DFT results

| Compound | Space group | Method | Remark | Result |
|---|---|---|---|---|
| Fr5NbO4F2 | #38 | DFT (r2SCAN) | - | r²SCAN bandgap excluding SOC 3.70 eV |
| Bi2S6O21 | #2 | DFT (r2SCAN) | - | occupation n_2p per O atom 4.8; DOS-weighted average of E − E_VBM over occupied O 2p states -2.97 eV |
| Rb2Zn3ScF12 | #166 | DFT (r2SCAN) | - | distance between the nearest zinc and fluorine atoms 1.93 Å; distance between the nearest scandium and fluorine atoms 2.01 Å; distance between the nearest rubidium and fluorine atoms 3.11 Å |
| Y3Mg2Pd2 | #65 | DFT (r2SCAN) | - | magnetization M 0.0 μB per atom |
| Na2Sr3PaS6 | #12 | r2SCAN+rVV10 | - | energy above hull (E_hull) 20 meV atom⁻¹; energy of cohesion 4.88 eV/atom; D_calc 4.03 g/cm³; E_form (SOC) -2.094 eV/atom |
| AgIn2Te4 | #82 | r2SCAN+rVV10 | - | imaginary part of the interband dielectric function at 0.5 eV 10; imaginary part of the interband dielectric function at 0.75 eV 9.7; imaginary part of the interband dielectric function at 1 eV 4.6; imaginary part of the interband dielectric function at 1.25 eV 2.0; imaginary part of the interband dielectric function at 1.5 eV 1.4; imaginary part of the interband dielectric function at 2 eV 1.4 |
| PbAmI4 | #12 | r2SCAN+rVV10 | - | energy above hull (E_hull) 7 meV atom⁻¹; energy of cohesion 3.10 eV/atom; D_calc 6.23 g/cm³; E_form (SOC) -1.088 eV/atom |
| ordered Hf0.5Ti1.5N | #38 | DFT (r2SCAN) | metallic, and in good metals electrons carry most of the heat | electronic part of the thermal conductivity at 300 K derived from the electrical resistivity via the W–F law 26 W/(m K); bulk/shear modulus ratio 1.87; longitudinal elastic wave velocity (v_l) 6.96 km/s; transverse sound velocity 3.89 km/s; mean acoustic wave velocity 4.33 km/s; Θ_D 547 K; κ_L,min 1.5 W/(m K) |
| Ca2Ru2B2C | #12 | DFT (r2SCAN) | - | elastic constant C44 24.4 GPa; elastic constant C55 55.8 GPa; elastic constant C66 57.2 GPa; elastic constant C15 -6.3 GPa; elastic constant C25 7.9 GPa; elastic constant C35 -10.9 GPa |
| TiMoRe | #63 | DFT (r2SCAN) | - | reflectivity (450 nm) 55 %; reflectivity (550 nm) 56 %; reflectivity (633 nm) 59 %; reflectivity (650 nm) 59 % |
| TiV2Sn | P42/mmc | DFT (r2SCAN) | - | occupation n_3d per Ti atom 3.0; occupied Ti 3d band center relative to the Fermi level -1.48 eV; occupation n_3d per V atom 3.9; occupied V 3d band center relative to the Fermi level -1.54 eV; occupation n_5s per Sn atom 1.3; occupied Sn 5s band center relative to the Fermi level -8.56 eV |
| LaAuAl2 | Cmcm | DFT (r2SCAN) | - | occupation n_3p per Al atom 2.2; occupied Al 3p band center relative to the Fermi level -3.01 eV |